Computed values

When an O atom (bonded to 2 In, 1 Ga and 1 Zn; 3.73 Å from the defect) at an O vacancy holding two H (charge 0; as two H on metals; the missing O was bonded to 2 In and 2 Ga; nearest metals Ga at 1.6 Å, Ga at 1.9 Å, In at 2.9 Å, In at 3.4 Å and In at 3.5 Å) in a-InGaZnO (In:Ga:Zn = 3:2:1) is calculated with r²SCAN (remark: not checked against measurements; a learned potential made the glass; includes a lasting rearrangement of the glass; with the core hole its sign may differ), the ΔE<sub>B</sub>(O 1s, initial state) with respect to the pristine-film O average is 0.76 eV and the change in the atom's initial-state O 1s binding energy on introducing the defect is 0.64 eV.
We ran r²SCAN on an ordered alloy with carbon at a site fraction x = 1/16 on the silicon sublattice of Si (elemental silicon) in Fd-3m, No. 227 (modeled as electrically neutral Si<sub>15</sub>C in a F-43m cell) (remark: good to about 1 Å³) and found that its solute-induced change in volume ΔV per atom of carbon, referenced to the pure matrix is -22.2 Å3.
We ran LAK on r2SCAN geometries on a Ga atom (bonded to 4 O; 3.25 Å from the defect) at an O vacancy holding one H (charge -1; as H on metal; the missing O was bonded to 3 Ga; nearest metals Ga at 1.9 Å, Ga at 2.1 Å, Ga at 2.2 Å, Ga at 3.2 Å and Ga at 3.3 Å) in amorphous In-Ga oxide (In:Ga = 1:5) (remark: such values missed their lab check; a learned potential made the glass; metals trap two of the electrons, and in HSE06 such forms are almost never as stable as charge +1) and found that its ⁷¹Ga quadrupolar coupling constant C_Q is -16.8 MHz.
When an O atom (bonded to 2 Ga and 1 Zn; 3.29 Å from the defect) at an O vacancy holding two H (charge 0; as two H on metals; the missing O was bonded to 3 Ga; nearest metals Ga at 1.8 Å, Ga at 2.1 Å, Ga at 2.2 Å, Zn at 3.4 Å and Ga at 3.5 Å) in amorphous Ga-Zn oxide (Ga:Zn = 2:1) is calculated with LAK on r2SCAN geometries (remark: such values missed their lab check; a learned potential made the glass), the ¹⁷O quadrupolar coupling constant C_Q is 4.98 MHz.